Calculated properties

Zn3CdMg2O6 (Cm), -0.75% uniaxial strain parallel to [001] / r2SCAN meta-GGA / longest Cd–X distance (X = first-shell neighbor) 2.174 Å / mean ε_trans 0.282 %
ordered CdS0.5Se0.5 (C2/m), +1.5% (100) biaxial strain / DFT (PBE) / longest Cd–X distance (X = first-shell neighbor) 3.093 Å
CdMnTe2 (Cm), +1.5% uniaxial strain along [010] / DFT (PBEsol) / longest Cd–X distance (X = first-shell neighbor) 2.803 Å / mean ε_trans -0.559 %
CdMnO2 (C2/m), +1.6% uniaxial strain along [100] / DFT (PBE) / longest Cd–X distance (X = first-shell neighbor) 2.412 Å / mean ε_trans -0.530 %
Zn6CdMgO8 (Cm), +0.5% (001) biaxial strain / DFT (PBEsol) / longest Cd–X distance (X = first-shell neighbor) 2.170 Å / out-of-plane strain ε_⊥ for the (001) orientation -0.584 %
HgCd2S3 (Imm2) / DFT (PBEsol) / longest Cd–X distance (X = first-shell neighbor) 2.523 Å
Zn3Cd2Se4Te (Imm2), -3% (001) biaxial strain / DFT (PBE) / longest Cd–X distance (X = first-shell neighbor) 2.803 Å / out-of-plane strain ε_⊥ for the (001) orientation 3.565 %
SnCdO3 (C2/m), -3% (010) biaxial strain / DFT (PBE) / longest Cd–X distance (X = first-shell neighbor) 2.205 Å / out-of-plane strain ε_⊥ for the (010) orientation 2.102 %
Cd4SSeTe2 (Pm), at 1 GPa / DFT (PBE) / longest Cd–X distance (X = first-shell neighbor) 2.842 Å / volumetric change -2.294 %
ordered Cd0.25Zn0.75O (Cm), -1% (100) biaxial strain / DFT (PBEsol) / longest Cd–X distance (X = first-shell neighbor) 2.182 Å / out-of-plane strain ε_⊥ for the (100) orientation 1.081 %
ZnCuCdTe3 (Imm2) / DFT (PBEsol) / longest Cd–X distance (X = first-shell neighbor) 2.791 Å
Mg5CdTe6 (C2), -1% uniaxial strain parallel to [010] / DFT-LDA / longest Cd–X distance (X = first-shell neighbor) 2.807 Å / mean ε_trans 0.263 %
ZnCd3Se2Te2 (Cm), -3% uniaxial strain parallel to [001] / r2SCAN meta-GGA / longest Cd–X distance (X = first-shell neighbor) 2.825 Å / mean ε_trans 1.053 %
Cd3SeTe2 (Imm2) / DFT (PBEsol) / longest Cd–X distance (X = first-shell neighbor) 2.803 Å
Zn2CdMgO4 (Pm), +2% uniaxial strain parallel to [001] / DFT-LDA / longest Cd–X distance (X = first-shell neighbor) 2.194 Å / mean ε_trans -0.785 %
ZnCdMg4As4 (Pm), -1% (100) biaxial strain / DFT (PBEsol) / longest Cd–X distance (X = first-shell neighbor) 3.051 Å / out-of-plane strain ε_⊥ for the (100) orientation 0.781 %
CdSb (Pbca), -1.5% biaxial strain in the (001) plane / DFT-LDA / longest Cd–X distance (X = first-shell neighbor) 3.001 Å / out-of-plane strain ε_⊥ for the (001) orientation 1.333 %
ZnCd2SeTe2 (Imm2) / DFT-LDA / longest Cd–X distance (X = first-shell neighbor) 2.753 Å
ordered Cd0.5Zn0.5Te (Cm), -3% (001) biaxial strain / r2SCAN meta-GGA / longest Cd–X distance (X = first-shell neighbor) 2.829 Å / out-of-plane strain ε_⊥ for the (001) orientation 2.918 %